Cd2Mg2CsAs3 (Pmmm) by r²SCAN → bulk modulus 30 GPa
ordered Ga0.875Al0.125Te (P3m1), on the lattice of Ga7AlSe8 by r2SCAN+D3(BJ) → bulk modulus 76 GPa
TiCrSiC3 (P3m1) by GGA-PBEsol → bulk modulus 189 GPa
FeSi5 (I4/mcm), on the lattice of FeGa5 by r²SCAN → bulk modulus 42 GPa
calcium hydride (CaH2) (P4/nmm) by CHGNet 0.3.0+D3(BJ) (machine-learned potential) → bulk modulus 41 GPa
lutetium monogermanide (LuGe) (Cmcm) by PET-MAD-S 1.6 (machine-learned potential) → bulk modulus 90 GPa
Sc2TlRbSe4 (P-6m2) by r²SCAN → bulk modulus 45 GPa
lead pyrotantalate (Pb2Ta2O7) (Fd-3m), on the lattice of Ca2Ta2O7 by GGA-PBEsol → bulk modulus 223 GPa